Compound  Symmetry  Case  Theory  Remark  Result
Cu2ThSb2  P-3m1, #164  -  r2SCAN+D3(BJ)-ATM+SOC  -  average DOS within approximately ±0.2 eV of the Fermi level 0.094 states/eV per atom
RbCs2As  Fm-3m, #225  -  vdW-DF3-opt1  -  C44 13.64 GPa; ν_VRH 0.357
Ca3SnF2  Cmcm  -  r²SCAN  -  lowest zone-centre optic mode frequency (negative when imaginary) 51.03 cm^-1
In2AlAs2Sb  Imm2, #44  -  B3PW91  -  theoretical direct band gap 0.929 eV
Ti2SiC  P4/mmm  +1% uniaxial strain along [100]  r²SCAN  -  average DOS within approximately ±0.2 eV of the Fermi level 0.162 states/eV per atom; Fermi-surface average of vF 3.910 10⁵ m/s; strain energy per atom 1.005 meV atom⁻¹; σ_uniaxial (tensile > 0) 2.367 GPa
Mg2Pd2Al  Immm, #71  +1.5% uniaxial strain along [001]  EAM (force field)  doubtful: it relaxed to a cell whose proportions differ from the given one's by over 8%; without LO-TO splitting  highest optical phonon frequency at Γ 299 cm^-1
Cu4TiTe4  I-42m, #121  at 4 GPa  PBEsol  -  V/N 21.7 Å³/atom
BeZnSe2  P3m1, #156  -3% uniaxial strain along [0001]  r²SCAN  -  κl,avg (300 K) 23.59 W/m·K; κph(300 K) perpendicular to the c axis 25.72 W/m·K; κL along the c axis at 300 K 19.34 W/m·K; average κL at 300 K (isotopically pure) 25.91 W/m·K